AgZn5Al (space group C2/c) was studied in r2SCAN meta-GGA, where its unscreened plasma energy of free electrons equals 6.16 eV, its least unscreened plasma energy over polarisations equals 5.99 eV, its lowest plasmon equals 11.88 eV, its plasmonic quality −ε1/ε2 at 633 nm equals 0.49, its sunlight absorbed by an opaque piece equals 25 % and its daylight through a 10 nm film equals 9 %. YPd₄Ga₂ (space group P4₂/mnm) was studied in r2SCAN meta-GGA, where its unscreened plasma energy of free electrons equals 4.20 eV, its least unscreened plasma energy over polarisations equals 3.62 eV, its lowest plasmon equals 13.07 eV, its plasmonic quality −ε1/ε2 at 633 nm equals 0.39, its sunlight absorbed by an opaque piece equals 37 % and its daylight through a 10 nm film equals 26 %. Within r2SCAN meta-GGA, Na₂AuZn₃ (space group R3̄m) is found to have a unscreened plasma energy of free electrons of 6.59 eV, a lowest plasmon of 9.45 eV, a plasmonic quality −ε1/ε2 at 633 nm of 1.5, a sunlight absorbed by an opaque piece of 20 %, a daylight through a 10 nm film of 28 % and a width of hyperbolic range of 0.00 eV. Sc3In (space group Pm-3m) was studied in r2SCAN meta-GGA, where its unscreened plasma energy of free electrons equals 2.75 eV, its lowest plasmon equals 12.86 eV, its plasmonic quality −ε1/ε2 at 633 nm equals 0.50, its sunlight absorbed by an opaque piece equals 45 %, its daylight through a 10 nm film equals 39 % and its mean interband ε2 from 800 to 2500 nm equals 33. Within r2SCAN meta-GGA, YNi₂Sn₂ (space group I4/mmm) is found to have a unscreened plasma energy of free electrons of 4.93 eV, a least unscreened plasma energy over polarisations of 4.59 eV, a lowest plasmon of 14.38 eV, a sunlight absorbed by an opaque piece of 46 %, a daylight through a 10 nm film of 36 % and a width of hyperbolic range of 0.00 eV. Ti3CuAl2C (space group Fd-3m) was studied in r2SCAN meta-GGA, where its unscreened plasma energy of free electrons equals 1.39 eV, its lowest plasmon equals 17.67 eV, its sunlight absorbed by an opaque piece equals 46 %, its daylight through a 10 nm film equals 24 % and its mean interband ε2 from 800 to 2500 nm equals 36. Au₈GaSb₂ (space group C2/m) was studied in r2SCAN meta-GGA, where its unscreened plasma energy of free electrons equals 4.97 eV, its least unscreened plasma energy over polarisations equals 4.41 eV, its lowest plasmon equals 10.67 eV, its plasmonic quality −ε1/ε2 at 633 nm equals 0.71, its sunlight absorbed by an opaque piece equals 29 % and its daylight through a 10 nm film equals 22 %. Within r2SCAN meta-GGA, YRh₂Sn (space group Fm3̄m) is found to have a unscreened plasma energy of free electrons of 4.34 eV, a lowest plasmon of 13.64 eV, a sunlight absorbed by an opaque piece of 49 %, a daylight through a 10 nm film of 35 % and a mean interband ε2 from 800 to 2500 nm of 17. Sc₂Pd₄GeSi (space group Amm2) was studied in r2SCAN meta-GGA, where its unscreened plasma energy of free electrons equals 3.80 eV, its least unscreened plasma energy over polarisations equals 2.76 eV, its lowest plasmon equals 14.93 eV, its sunlight absorbed by an opaque piece equals 46 %, its daylight through a 10 nm film equals 26 % and its width of hyperbolic range equals 0.00 eV. Within r2SCAN meta-GGA, Nb3VW4 (space group P4/mmm) is found to have a unscreened plasma energy of free electrons of 7.57 eV, a least unscreened plasma energy over polarisations of 6.82 eV, a lowest plasmon of 14.56 eV, a plasmonic quality −ε1/ε2 at 633 nm of 0.16, a sunlight absorbed by an opaque piece of 33 % and a daylight through a 10 nm film of 19 %. CaPtBi (space group F4̄3m) was studied in r2SCAN+rVV10, where its unscreened plasma energy of free electrons equals 4.55 eV, its lowest plasmon equals 1.12 eV, its width of clear window above plasmon equals 0.00 eV, its sunlight absorbed by an opaque piece equals 53 %, its daylight through a 10 nm film equals 51 % and its mean interband ε2 from 800 to 2500 nm equals 7.8. Within r2SCAN+rVV10, Ba2Pd2Bi (space group C2/c) is found to have a unscreened plasma energy of free electrons of 2.05 eV, a least unscreened plasma energy over polarisations of 1.33 eV, a lowest plasmon of 9.40 eV, a sunlight absorbed by an opaque piece of 55 %, a daylight through a 10 nm film of 37 % and a width of hyperbolic range of 0.00 eV.